Simulation summary

V_O + H near the interface of a-HfO₂ on a-SiO₂ (d_int = 0.8 Å (in a-SiO₂, from interface #1)) was studied in DFT-HSE06 (remark: one site in one model; shallow levels aren't counted; the passivant doesn't stay bonded at the defect; includes a wider rearrangement of the stack), where its stable charge with the Fermi level at the VBM of amorphous HfO2 equals 3 e and its stable charge with the Fermi level at the CBM of amorphous HfO2 equals -1 e.